(101)-oriented alpha-cristobalite SiO<sub>2</sub> with a silanol number of 4.9 OH/nm2 (all single silanols), reaction O-H* + O-AlMe2* → (O)2AlMe* + CH4 (later ligand exchange; following O-H* + AlMe3 → O-AlMe2* + CH4; the grafted Al is bonded to one O and one OH of the surface), 1.63 nm² cell
functional: HSE06-D3(BJ)//r2SCAN+rVV10
remark: not checked against measurements
reaction energy (to the separated products): -0.64 eV
reaction energy (to the separated products, at the best site found): -0.76 eV
reaction energy (to the adsorbed products, before desorption): -0.86 eV
desorption energy of the gaseous product: 0.21 eV

reaction cyclo[CH(SiH<sub>3</sub>)CHCHCHCH]* → (Cp)* + SiH<sub>3</sub>* on Si-terminated ZrSi<sub>2</sub>(021) (axes c < a < b)
functional: r2SCAN+rVV10//rev-vdW-DF2
remark: not checked against measurements
reaction energy (each species adsorbed separately): -0.76 eV